Calculated properties

crystal	theory	work of separation [J/m²]	shortest distance across [Å]	interface dipole [eV]
trigonal SrMg2As2(0001)/trigonal thulium oxysulfide (0001)	r2SCAN+rVV10	0.756	2.10	0.300